LDA predicts that ReSTe (Cm, #8) (remark: doubtful: it includes the strain energy of another functional's geometry) has a formation enthalpy of -0.19 eV per atom.
LDA predicts that Ti2MoNi (P4/mmm, #123) has a formation enthalpy of -0.31 eV per atom.
r²SCAN predicts that A-site-ordered perovskite SrCu3Sn4O12 has a formation enthalpy of -1.70 eV per atom.
LDA gives AgPdAu2In (P3m1) (remark: doubtful: it includes the strain energy of another functional's geometry) a formation enthalpy of -0.11 eV per atom.
GGA-PBEsol predicts that Co2VGeSi2 (P4/mmm, #123) has a formation enthalpy of -0.35 eV per atom.
rMS-RPBEl predicts that CoPtNi6 (P-6m2, #187) has a formation enthalpy of 0.00 eV per atom.
GGA-PBEsol predicts that ordered Ag2ZnSiSe0.5S0.5Te3 (P1, #1) has a formation enthalpy of -0.17 eV per atom.
SevenNet-0 (machine-learned potential) gives Co2Fe5Pd (Imm2) a formation enthalpy of -0.06 eV per atom.
MS2 gives Mn3ZnSeTe3 (P3m1, #156) a formation enthalpy of -0.31 eV per atom.
HSE predicts that Cd5PbS5Te (P3m1, #156) has a formation enthalpy of -0.62 eV per atom.
PBEsol+D3 predicts that In8As7Sb (P-4m2) (remark: doubtful: it includes the strain energy of another functional's geometry) has a formation enthalpy of -0.17 eV per atom.
optPBE-vdW predicts that LiAg4 (Immm, #71) has a formation enthalpy of -0.11 eV per atom.
r²SCAN predicts that CoGaB2O6 (R-3) (spins ferromagnetic) (remark: doubtful: it includes the strain energy of another functional's geometry) has a formation enthalpy of -2.08 eV per atom.
GGA-PBEsol predicts that Cu3Pb (Pmmn, #59) has a formation enthalpy of 0.16 eV per atom.
r²SCAN predicts that Co5Ni (Cmmm, #65) has a formation enthalpy of -0.02 eV per atom.
OFR2 predicts that Mg2CoAl (P63/mmc) has a formation enthalpy of -0.05 eV per atom.